Computed values

| Compound | System | Theory | Remark | Minimum segregation energy over all sites, relative to a substitutional site in bulk Mo (negative if bound) [eV] |
|---|---|---|---|---|
| In at the Σ5 (210)[001] symmetric tilt grain boundary in bcc Mo | one solute atom per 0.89 nm² | DFT (r2SCAN) | this method missed its lab check | -1.12 |